Formula & Symmetry & System & Theory & DOS within ~0.4 eV of E$_F$ [states/eV per atom] \\
\hline
Sr$_2$IrZn & R3m & neutral strontium interstitial, supercell of 28 atoms & r2SCAN & 0.586 \\